DFT results

According to transition-state theory on r2SCAN+rVV10, the etch step (*Ge)2(*SiH)SiH + H2O2(g) → (*Ge)(*SiH)SiH(OH) + *Ge(OH) (H2O2 breaking the Si-Ge back bond; Ge in place of two of the site's Si neighbours) on Si(100)-(2×1) surface with every surface dimer terminated by one H per atom (1.18 nm^2 surface supercell) (remark: this method missed its lab check on barriers; a lower path may exist; a structure isn't fully relaxed) has a log10 of the rate of crossing the barrier in s⁻¹ (from the gas at 1 Torr, per free site, 25 °C) of -8.2, a log10 of the rate of crossing the barrier in s⁻¹ (from the gas at 1 Torr, per free site, 250 °C) of -3.7, a log10 of the rate of crossing the barrier in s⁻¹ (from the gas at 1 Torr, per free site, 600 °C) of -1.0, a log10 of the rate constant of crossing the barrier in s⁻¹ (from the adsorbed state, 25 °C) of -2.5, a log10 of the rate constant of crossing the barrier in s⁻¹ (from the adsorbed state, 250 °C) of 3.8 and a log10 of the rate constant of crossing the barrier in s⁻¹ (from the adsorbed state, 600 °C) of 7.2.
According to harmonic transition-state theory on optB88-vdW//rev-vdW-DF2, the dissociation of adsorbed RhCl(PF3)2 into adsorbed Rh(PF3)2 and Cl on Rh(211) (remark: the same calculation in rev-vdW-DF2 missed its lab check on barriers; a bond is so stretched that an adsorbate may be little more than its pieces; it probably has a faster way to split) has a log10 of the forward rate constant in s⁻¹ (200 °C) of 11.6, a log10 of the forward rate constant in s⁻¹ (300 °C) of 11.7 and a log10 of the forward rate constant in s⁻¹ (400 °C) of 11.8.
According to scalar-relativistic r2SCAN, an isolated pair of neutral N and Sr atoms (lowest electronic state found, head-on collision, by centre-of-mass energy) (remark: not checked against measurements) has a distance of closest approach (at 1 eV) of 1.542 Å, a distance of closest approach (at 3 eV) of 1.444 Å, a distance of closest approach (at 10 eV) of 1.262 Å, a distance of closest approach (at 30 eV) of 1.062 Å, a distance of closest approach (at 100 eV) of 0.836 Å and a distance of closest approach (at 300 eV) of 0.624 Å.
At the B2GP-PLYP-D3(BJ)//ωB97X-D3(BJ) level, the gas-phase dissociation Ni(MeCp)H → NiH + MeCp (remark: not checked against measurements; spin-contaminated) shows a bond dissociation energy at 0 K of 3.07 eV.
According to r2SCAN-D4//ωB97X-D3(BJ), the gas-phase dissociative ionization e⁻ + SiH2(nPr) → SiH(nPr) + H⁺ + 2 e⁻ (remark: not checked against measurements) has a thermochemical threshold energy at 0 K of 16.72 eV.
According to r2SCAN with HSE06 band edges, a Be substitutional on Si in sinoite (Si2ON2) (optimal growth conditions for doping, Be at -2.09 eV and Si at -1.6 eV on a chemical-potential scale where the pure elements are 0) (remark: not checked against measurements) has a formation energy with Fermi level at valence band top (charge 0) of 5.22 eV.
According to ωB97M-V//r2SCAN+rVV10, MgCp2 adsorbed on bare α-quartz SiO2(0001), closed by siloxane bridges (coverage 0.70 per nm², intact) (remark: not checked against measurements) has an adsorption energy (negative if bound) of -0.51 eV.
According to rev-vdW-DF2//r2SCAN+rVV10, the reaction O-H* + MoOF4 → O-MoF4(OH)* on hydroxylated monoclinic ZrO2(-111), with 4.5 bridging OH per nm² (1.33 nm² cell) (remark: not checked against measurements; other bonds change too) has a reaction energy (from the separated reactants to the adsorbed products) of -2.23 eV.